DFT results

PBEsol run on rock-salt InN(001) surface, 7.0 Å film finished: surface energy γ = 0.93 J/m2
PBE run on rock-salt SrS (space group Fm-3m) finished: a-axis lattice constant = 6.060 Å, theoretical density = 3.571 g/cc, nearest-neighbor distance averaged over all atoms = 3.030 Å, Sr–neighbour distance averaged over the 6 closest atoms = 3.030 Å [lab value: a = 6.02 Å (298 K), density = 3.7 g/cm³ (cubic, 288 K)]
PBE+D3(BJ) run on GaIn3SSe3 (space group Pm), 2D slab, 1 layer finished: energy of cleavage = 0.31 J/m2
PBE run on O8TiV3(001) surface (space group Immm), 9.8 Å film finished: total magnetic moment per atom = 0.25 Bohr magnetons per atom
PBE run on rock-salt SbSc, neutral Sc on the Sb site, 32-atom cell finished: density of states N(E) averaged over approximately E_F ± 0.4 eV = 0.443 states/eV per atom
r2SCAN run on LuPtSn (space group P-62m) finished: a-axis lattice constant = 7.406 Å, c = 3.952 Å, theoretical density = 12.97 g/cc, nearest-neighbor distance averaged over all atoms = 2.843 Å, Sn–neighbour distance averaged over the 4 closest atoms = 2.770 Å [lab value: a = 7.382, c = 3.902 Å (Fe2P type)]
PBE+D4 run on CdSbSe3 (space group C2/m), 2D slab, 2 layers (remark: doubtful: the cells may differ in a second way, such as a distortion that only some of them made, so their differences needn't come from the stated change) finished: calculated bandgap = 0.26 eV
PBE run on ordered Ge0.75Si0.25(10-10) surface (space group P6_3mc), 10.4 Å film, hydrogen-capped finished: nucleus-to-nucleus film thickness excluding hydrogen atoms = 9.231 Å, shortest distance between non-H atoms = 2.421 Å
LAK run on bronze-phase O2Ti(100) surface, 11.6 Å film (remark: doubtful: the cell's symmetry or starting geometry may have kept it from a lower structure) finished: CBM depth below vacuum = 4.15 eV [lab value: O2Ti (rutile, P42/mnm): electron affinity = 3.9 eV (approximate)]
LDA run on CN2Ti2Zr(110) surface (space group I4mm), 4.4 Å film finished: calculated bandgap = 0.00 eV
LAK run on ordered Mg0.75Zn0.25O (space group Pm-3m), Li dopant on a Zn site, 1 in 4 (remark: doubtful: it includes the strain energy of another functional's geometry) finished: ΔE_sub = 0.03 eV
PBE run on Sr2CuO3 (space group Immm), (001) surface, 6.3 Å film finished: surface energy γ = 0.59 J/m2
PET-OMat-S (machine-learned potential) run on ordered W0.25Mo0.75 (space group Cmme) finished: E_f = 0.00 eV/atom
SCAN run on AgAl3 (space group Cmmm), neutral vacant Al site (next to 2 Ag and 10 Al), 32-atom cell, Ag-rich (remark: doubtful: it includes the strain energy of another functional's geometry) finished: ΔE_f = 0.65 eV
PBEsol run on BaO2Zn (space group P3_121) finished: E_f = -2.23 eV/atom
PBEsol run on B2GaN3(100) surface (space group Imm2), 5.4 Å film finished: valence band maximum below the vacuum level = 5.91 eV